Simulation summary

1. RhSnTe (P21/c), at 1.5 GPa: HSE longest Rh–X distance (X = first-shell neighbor) 2.677 Å, ΔV/V -1.345 %
2. MgRh$_{4}$Al$_{3}$ (Cmmm), +1% equibiaxial strain in (001): r²SCAN longest Rh–X distance (X = first-shell neighbor) 3.135 Å, relative change in the (001) interplanar spacing -0.635 %
3. orthorhombic CaRhSe₃ (Cmcm, orthorhombic), (001) biaxial strain, ε = +2%: r²SCAN longest Rh–X distance (X = first-shell neighbor) 2.538 Å, relative change in the (001) interplanar spacing -1.553 %
4. Mo$_{2}$RhNi (Pmmn), +0.75% equibiaxial strain in (001): r²SCAN longest Rh–X distance (X = first-shell neighbor) 2.794 Å, relative change in the (001) interplanar spacing -0.592 %
5. Sc$_{2}$CoRh$_{3}$Sn$_{2}$ (Fmmm): r²SCAN longest Rh–X distance (X = first-shell neighbor) 3.035 Å
6. TaMoRh8 (Cmmm), -1% biaxial strain in the (001) plane: r²SCAN longest Rh–X distance (X = first-shell neighbor) 2.742 Å, relative change in the (001) interplanar spacing 1.100 %
7. Rh3ReAs4 (Pm), +2% biaxial strain in the (001) plane: r²SCAN longest Rh–X distance (X = first-shell neighbor) 3.054 Å, relative change in the (001) interplanar spacing -2.135 %
8. Rh$_{3}$Co$_{13}$ (Cmm2), -2% equibiaxial strain in (010): GGA-PBEsol longest Rh–X distance (X = first-shell neighbor) 2.571 Å, relative change in the (010) interplanar spacing 1.349 %